## amorphous SiO2 with 4.1 OH per nm², reaction O-H* + Ru(tmm)(CO)3 → O-Ru(CO)3(tmm·H)* (Ru(tmm)(CO)3 = tricarbonyl(trimethylenemethane)ruthenium) at a full inhibitor layer of (dimethylamino)dimethyl(3,3,3-trifluoropropyl)silane (bound by SiMe2(C2H4CF3)(NMe2) + H* → SiC5H10F3* + C2H7N; 2.1 per nm²), less one molecule per cell,, 1.45 nm² cell
optB88-vdW//r2SCAN+rVV10 results
remark: not checked against measurements; one patch of a glass that a learned potential made; the slab has a lower form
ΔE_TS (vs. separated reactants): 0.39 eV
E_a from the adsorbed state: 1.32 eV
E_TS(inhibited) − E_TS(uninhibited), each at its best site: 0.49 eV
reaction energy with the products still adsorbed, referenced to the separated reactants: -0.89 eV

## clean Cu(111) surface, reaction [C3H4F3S]* + HfCl4 → Cl* + [C3H4F3S]HfCl3 at a full inhibitor layer of CF3C2H4SH (bound by CF3C2H4SH → C3H4SF3* + ½ H2; 6.1 per nm²), less one molecule per cell,, cell footprint 1.48 nm²
optB88-vdW//r2SCAN+rVV10 results
remark: not checked against measurements; from a constrained structure, not a true saddle; the reference layer relaxed to a lower form
ΔE_TS (vs. separated reactants): 1.66 eV
E_a from the adsorbed state: 2.22 eV

## bare CoSi2(111), ending in a Si-Co-Si trilayer, reaction HfCl4 → HfCl3* + Cl* at a full inhibitor layer of (dimethylamino)trimethylsilane (bound by SiMe3(NMe2) → SiC5H14N* + H*; 2.7 per nm²), 1.10 nm² cell
rev-vdW-DF2//r2SCAN+rVV10 results
remark: not checked against measurements; a surface atom is drawn up, over an unknown barrier; the top may be a constrained point on the way into the layer
ΔE_TS (vs. separated reactants): 1.41 eV
E_TS(inhibited) − E_TS(uninhibited), each at its best site: 2.21 eV

## pristine (100) surface of TiN, reaction [C6H6N]* + TiI4 → I* + [C6H6N]TiI3* at a full inhibitor layer of aniline (bound by aniline → C6H6N* + ½ H2; 4.5 per nm²), less one molecule per cell,, cell footprint 1.78 nm²
r2SCAN+rVV10 results
remark: not checked against measurements
ΔE_TS (vs. separated reactants): 0.01 eV
E_a from the adsorbed state: 0.73 eV

## clean Ru(0001) surface, reaction HfCp2Me2 → C12H15Hf* + H* (by C-H scission; HfCp2Me2 = bis(cyclopentadienyl)dimethylhafnium) at a full inhibitor layer of butanethiol (bound by BuSH → C4H9S* + ½ H2; 5.7 per nm²), cell footprint 1.57 nm²
rev-vdW-DF2//r2SCAN+rVV10 results
remark: not checked against measurements; from a constrained structure, not a true saddle; the inhibitors move aside, over an unknown barrier
ΔE_TS (vs. separated reactants): 5.32 eV
E_a from the adsorbed state: 5.80 eV
E_TS(inhibited) − E_TS(uninhibited), each at its best site: 6.35 eV

## monoclinic HfO₂(1̄11) hydroxylated to 2.3 OH/nm² at terminal sites and 2.3 OH/nm² at bridging sites, reaction MoCl5 → MoCl4* + Cl*, cell footprint 1.31 nm²
r2SCAN+rVV10 results
remark: this method missed its lab check on barriers; a higher saddle may lie on the way; an unconfirmed saddle; other bonds change too; the saddle covers only part of the step; the saddle may be that of another motion
ΔE_TS (vs. separated reactants): -2.99 eV

## clean W(110) surface, reaction SiH2I2 → SiH2I* + I* at a full inhibitor layer of butanethiol (bound by BuSH → C4H9S* + ½ H2; 6.1 per nm²), less one molecule per cell,, cell footprint 1.48 nm²
rev-vdW-DF2//r2SCAN+rVV10 results
remark: not checked against measurements; the inhibitors move aside, over an unknown barrier; the reference layer relaxed to a lower form; the top may be a constrained point on the way into the layer
ΔE_TS (vs. separated reactants): -0.06 eV

## bare Co(0001), reaction [C6H5N]H* + CoCp(CO)2 → [C6H5N]Co(CO)2* + CpH (CoCp(CO)2 = dicarbonyl(cyclopentadienyl)cobalt) at a full inhibitor layer of aniline (bound by aniline → C6H6N* + ½ H2; 2.0 per nm²), 1.47 nm² cell
r2SCAN+rVV10 results
remark: not checked against measurements
ΔE_TS (vs. separated reactants): 0.21 eV
E_a from the adsorbed state: 1.00 eV
reaction energy with the products still adsorbed, referenced to the separated reactants: -0.12 eV
reaction energy to the fully separated products, referenced to the separated reactants: -0.49 eV

## clean Rh(111) surface, reaction Ru(EtCp)2 → Ru(EtCp)* + EtCp* (Ru(EtCp)2 = bis(ethylcyclopentadienyl)ruthenium) at a full inhibitor layer of butanethiol (bound by BuSH → C4H9S* + ½ H2; 7.0 per nm²), cell footprint 0.99 nm²
rev-vdW-DF2//r2SCAN+rVV10 results
remark: not checked against measurements; a surface atom is drawn up, over an unknown barrier; its electronic state is in doubt; r2SCAN+rVV10's magnetism here may be an artefact; the top may be a constrained point on the way into the layer
ΔE_TS (vs. separated reactants): 4.68 eV
E_TS(inhibited) − E_TS(uninhibited), each at its best site: 6.77 eV

## hydroxylated wurtzite ZnO(0001) (5.6 bridging OH/nm²), reaction SiMe3(NMe2) → SiMe3* + NMe2* (SiMe3(NMe2) = (dimethylamino)trimethylsilane), cell footprint 1.08 nm²
r2SCAN+rVV10 results
remark: this method missed its lab check on barriers; a lower path may exist; an unconfirmed saddle; the polar slab has an unscreened field; the saddle may be that of another motion
ΔE_TS (vs. separated reactants): -0.29 eV

## clean Mo(110) surface, reaction MoO2Cl2 → MoOCl2* + O* at a full inhibitor layer of CF3C2H4SH (bound by CF3C2H4SH → C3H4SF3* + ½ H2; 5.9 per nm²), less one molecule per cell,, cell footprint 1.54 nm²
optB88-vdW//r2SCAN+rVV10 results
remark: not checked against measurements; the inhibitors move aside, over an unknown barrier; the reference layer relaxed to a lower form; the top may be a constrained point on the way into the layer
ΔE_TS (vs. separated reactants): 0.40 eV
E_TS(inhibited) − E_TS(uninhibited), each at its best site: 5.03 eV

## amorphous Si₃N₄ surface with 4.3 NH₂ nm⁻² and 4.3 NH nm⁻², reaction [C6H5O]* + HfCl4 → Cl* + [C6H5O]HfCl3 at a full inhibitor layer of phenol (bound by phenol → C6H5O* + H*; 1.7 per nm²), less one molecule per cell,, cell footprint 1.16 nm²
r2SCAN+rVV10 results
remark: not checked against measurements; an unconfirmed saddle; its edge-sharing tetrahedra may be unusually reactive; one patch of a glass that a learned potential made; the slab has a lower form
ΔE_TS (vs. separated reactants): 0.25 eV
E_a from the adsorbed state: 2.25 eV

## disordered RuO₂ adlayer on Ru(0001) with surface OH coverage of 3.8 per nm² (model of native RuOx on Ru), reaction Ru(EtCp)2 → C14H17Ru* + H* (by C-H scission; Ru(EtCp)2 = bis(ethylcyclopentadienyl)ruthenium) at a full inhibitor layer of acetylacetone (enol) (bound by Hacac + OH* → C5H7O2* + H2O; 2.5 per nm²), less one molecule per cell,, cell footprint 1.57 nm²
rev-vdW-DF2//r2SCAN+rVV10 results
remark: not checked against measurements; its electronic state is in doubt; one patch of a glass that a learned potential made
ΔE_TS (vs. separated reactants): 1.10 eV
E_a from the adsorbed state: 2.21 eV
E_TS(inhibited) − E_TS(uninhibited), each at its best site: 1.29 eV
reaction energy with the products still adsorbed, referenced to the separated reactants: -0.13 eV

## pristine (110) surface of NiAl, reaction Ru(dmbd)(CO)3 → Ru(dmbd)(CO)2* + CO* (Ru(dmbd)(CO)3 = tricarbonyl(2,3-dimethylbutadiene)ruthenium), cell footprint 0.92 nm²
rev-vdW-DF2//r2SCAN+rVV10 results
remark: r2SCAN+rVV10 missed its lab check on barriers; a higher saddle may lie on the way
ΔE_TS (vs. separated reactants): -1.21 eV

## NiSi(010) without adsorbates, in the Pnma convention that takes b as the shortest axis, reaction MoO2Cl2 → MoOCl2* + O* at a full inhibitor layer of butanethiol (bound by BuSH → C4H9S* + H*; 4.4 per nm²), cell footprint 1.13 nm²
optB88-vdW//r2SCAN+rVV10 results
remark: not checked against measurements; from a constrained structure, not a true saddle; the slab has a lower form
ΔE_TS (vs. separated reactants): 0.17 eV
E_TS(inhibited) − E_TS(uninhibited), each at its best site: 1.71 eV